DFT results

[r2SCAN0, of the electrons alone, at long wavelengths] AgCd₂F₅ [Cmcm]: optical birefringence = 0.009, optical index n = 1.509